formula; space group; case; theory; result
Al3P2N; Cmc21, orthorhombic; -; PET-OMAD-S (machine-learned potential); lowest optical phonon at the zone centre (negative if imaginary) 108.2 cm⁻¹
AlBSb2; -; sheet; PBE+D3; lowest optical phonon at the zone centre (negative if imaginary) -114.6 cm⁻¹
Pb2Si6C7Ge; P3m1; -; MACE-MPA-0 (machine-learned potential); lowest optical phonon at the zone centre (negative if imaginary) 15.00 cm⁻¹
MgHfO3; C2/m; -; SevenNet-0 (machine-learned potential); lowest optical phonon at the zone centre (negative if imaginary) 55.44 cm⁻¹
Zr2VN3; P-3m1, trigonal; -; PET-OMat-S (machine-learned potential); lowest optical phonon at the zone centre (negative if imaginary) 135.3 cm⁻¹
Mg5ZnO6; Cmmm, orthorhombic; -; PBEsol; "lowest optical phonon at the zone centre (negative if imaginary) 170.3 cm⁻¹; mean electronic relative permittivity 3.502; long-wavelength refractive index (mean over directions) 1.871"
CaTiCd4Sb4; P2/m; -; MACE-MPA-0 (machine-learned potential); lowest optical phonon at the zone centre (negative if imaginary) 13.64 cm⁻¹
ordered CdS0.5Se0.5; P-4m2, tetragonal; -; PBEsol; lowest optical phonon at the zone centre (negative if imaginary) 48.27 cm⁻¹
hafnium ditelluride (HfTe2); P-3m1, trigonal; -1.2% uniaxial strain along [0001]; PBE+D3(BJ); lowest optical phonon at the zone centre (negative if imaginary) 103.9 cm⁻¹
Y6ZnInC2; P4/mmm, tetragonal; -; MACE-MPA-0 (machine-learned potential); lowest optical phonon at the zone centre (negative if imaginary) 66.39 cm⁻¹
ordered Hf0.2Zr0.8O2; I4/m, tetragonal; -; SevenNet-l3i5 (machine-learned potential); lowest optical phonon at the zone centre (negative if imaginary) 90.98 cm⁻¹
SrPbZrSnO6; I-4; -; PBE; lowest optical phonon at the zone centre (negative if imaginary) -86.53 cm⁻¹